Within r²SCAN, Li₂NpMo₂O₁₀ in P-1, no. 2 is found to have a local magnetic moment on Np of 0.80 Bohr magnetons.
Sc₁₂PdIn₃ in P4/mmm, no. 123 was studied in r²SCAN, where its Sc–Pd nearest-neighbor distance equals 2.99 Å, its nearest-neighbour spacing d(Sc–Sc) equals 2.99 Å and its Sc–In nearest-neighbor distance equals 3.20 Å.
BiCuNpO₆ in Cc, no. 9 was studied in r2SCAN+U, where its volume per atom equals 14 Å3/atom.
Y2IrCu3Ge4 in P-4m2 was studied in r²SCAN, where its Cu–Ge nearest-neighbor distance equals 2.34 Å, its Ir–Ge nearest-neighbor distance equals 2.46 Å and its Y–Ge nearest-neighbor distance equals 3.13 Å.
Within r²SCAN, Ce₂EuSi₂S₈ in Cc, no. 9 is found to have an electron effective mass for density of states calculations of 24 m_e, an effective density of states at the conduction band edge at 300 K of 2.9e+21 cm⁻³, an energy offset of the next same-spin conduction band of 0.00 eV, an energy distance to the bottom of the conduction band of opposite spin of 0.81 eV, an effective hole mass for density of states calculations of 25 m_e and an effective density of states in the valence band at 300 K of 3.1e+21 cm⁻³.
V₁₂PdPt₃ in Pmmm, no. 47 was studied in r²SCAN, where its maximum sphere-projected spin moment equals 0.99 Bohr magnetons.
Within r²SCAN, Sr₆ZnAl₂ in Immm, no. 71 is found to have a theoretical band gap of 0.0 eV.
Within r²SCAN, Pr₂PdGa₁₂ in P4/nbm, no. 125 is found to have a density of states at the Fermi level of 0.25 per eV per atom.
Within r²SCAN, Ta₆FeSn₂ in P-62m, no. 189 is found to have a maximum sphere-projected spin moment of 0.69 Bohr magnetons.
BaAg4F12 in Im-3m was studied in r²SCAN, where its formation energy from the elements equals -1.8 eV/atom.
Y4W2Zn3C3 in C2/c was studied in r²SCAN, where its mean Bader effective charge QB of Y equals 1.66 e, its mean Bader effective charge QB of W equals 0.83 e, its mean Bader effective charge QB of Zn equals -0.89 e and its mean Bader effective charge QB of C equals -1.87 e.
Mn₆FeIr in P4/mmm, no. 123 was studied in r²SCAN, where its net magnetic moment μ equals 1.1 μB/atom.
Fe₄Co₈Ga₃Si in R-3m, no. 166 was studied in r²SCAN, where its density of states at the Fermi level equals 0.23 per eV per atom.
Within r2SCAN+rVV10 shifted to the HSE06 gap, RbNiPaSe₃ in Cmcm, no. 63 is found to have a refractive index for 589 nm light polarised parallel to the a-axis of 3.56, a RI at 589 nm (along b) of 2.88 and a refractive index n in the crystallographic c direction at λ = 589 nm of 4.20.
Ca₂MgZn₆ in P-3m1, no. 164 was studied in r²SCAN, where its B0 equals 52 GPa.
Within r2SCAN+U, Rb4PuO5 in I4/m is found to have a mean Bader atomic volume of rubidium of 27.1 Å3, a mean Bader atomic volume of plutonium of 13.7 Å3 and a mean Bader atomic volume of oxygen of 17.3 Å3.
MgPd6Sb2 in C2/m was studied in r²SCAN, where its N_4d(EF) of Pd in states/(eV·Pd atom) equals 0.29, its N_5s(EF) of Sb in states/(eV·Sb atom) equals 0.12 and its N_5p(EF) of Sb in states/(eV·Sb atom) equals 0.45.
Within r²SCAN, Nb₃CoAl₃Si₂ in P-62m, no. 189 is found to have an elastic shear modulus of 88.0 GPa, a Young's modulus of 227 GPa, a Poisson's ratio ν of 0.29, a density of 6.00 g cm⁻³, a B of 180 GPa and a universal anisotropy index A^U of 0.52.
Cs₂Au₂UTe₄ in C2/m, no. 12 was studied in r2SCAN+rVV10, where its occupied U 5f band centre relative to EF equals -0.77 eV, its Te 5s electron count per atom (filled states) equals 1.8, its occupied Te 5s band centre relative to EF equals -11.14 eV, its Te 5p electron count per atom (filled states) equals 4.6 and its occupied Te 5p band centre relative to EF equals -2.40 eV.
Within r²SCAN, Ir-193 Mossbauer data on Sr₄IrSn₈ in Pmm2, no. 25 is found to have an Ir isomer shift relative to Ir metal of -0.43 mm/s.
PbTcO₄Br in C2/m, no. 12 was studied in r2SCAN+rVV10 shifted to the HSE06 gap, where its RI at 589 nm (along b) equals 2.16, its n (λ = 589 nm, E at 40° to c) equals 2.37 and its n (λ = 589 nm, E at 26° to a) equals 2.38.
HgC₄N₂H₄Br₂ in Imma, no. 74 was studied in r2SCAN+rVV10, where its electron effective mass for density of states calculations equals 5.2 m_e, its effective density of states at the conduction band edge at 300 K equals 2.9e+20 cm⁻³, its splitting between the lowest and second-lowest conduction bands equals 0.31 eV, its valence-band hole effective mass equals 0.97 m_e, its effective hole mass for density of states calculations equals 2.4 m_e and its effective density of states in the valence band at 300 K equals 9.6e+19 cm⁻³.
Within HSE06, Ca₂AlGeAs in P2₁/m, no. 11 is found to have a theoretical band gap of 0.3 eV.
Within r²SCAN, Rh4Pt3Zn in C2/m is found to have an absorptive part of the interband relative permittivity at 3 eV of 14 and an absorptive part of the interband relative permittivity at 5 eV of 5.3.
Within r²SCAN, WFePt₂ in P4/mmm, no. 123 (remark: metallic, and in good metals electrons carry most of the heat) is found to have a B/G of 1.93, a longitudinal sound velocity vL of 4.88 km s⁻¹, a shear sound velocity of 2.70 km s⁻¹, an average acoustic velocity of 3.01 km s⁻¹, a characteristic Debye temperature Θ of 366 K and a minimum lattice thermal conductivity of 0.96 W/(m K).
Within r²SCAN, La₂EuSi₂ in P4/mbm, no. 127 is found to have an absorptive part of the interband relative permittivity at 0.5 eV of 30, an absorptive part of the interband relative permittivity at 0.75 eV of 23, an absorptive part of the interband relative permittivity at 1 eV of 24, an absorptive part of the interband relative permittivity at 1.25 eV of 21, an absorptive part of the interband relative permittivity at 1.5 eV of 20 and an absorptive part of the interband relative permittivity at 2 eV of 18.
Within r²SCAN, Mg₈Rh₂Ag in C2/m, no. 12 is found to have a formation energy from the elements of -0.3 eV/atom.
Within r2SCAN+U, LiAgNpBr6 in P-31c is found to have a main component Vzz of the EFG tensor at Li of -0.007 ×10²¹ V/m², an EFG asymmetry parameter η at the Li site of 0.00, an abs(CQ) for Li of 0.0070 MHz, a highest NQR transition frequency for Li of 0.0035 MHz, a main component Vzz of the EFG tensor at Ag of -0.57 ×10²¹ V/m² and an EFG asymmetry parameter η at the Ag site of 0.00.
BaMgCoF₆ in C2/c, no. 15 was studied in r2SCAN+U, where its abs(CQ) for Mg equals 0.449 MHz, its highest NQR transition frequency for Mg equals 0.122 MHz, its main component Vzz of the EFG tensor at Co equals 9.26 ×10²¹ V/m², its EFG asymmetry parameter η at the Co site equals 0.01, its abs(CQ) for Co equals 94.1 MHz and its highest NQR transition frequency for Co equals 20.2 MHz.
Within r2SCAN+rVV10, CrSnSe₃ in R-3, no. 148 is found to have a theoretical Eg^dir of 0.95 eV and a theoretical band-gap energy (incl. SOC) of 0.49 eV.
CsK2AlO3 in C2/m was studied in r²SCAN, where its electron effective mass for density of states calculations equals 0.44 m_e, its effective density of states at the conduction band edge at 300 K equals 7.2e+18 cm⁻³, its splitting between the lowest and second-lowest conduction bands equals 1.60 eV, its valence-band hole effective mass equals 5.3 m_e, its effective hole mass for density of states calculations equals 5.6 m_e and its effective density of states in the valence band at 300 K equals 3.3e+20 cm⁻³.
Within r²SCAN, BaPd₂Si₂ in C2/c, no. 15 is found to have a volume per atom of 22 Å3/atom.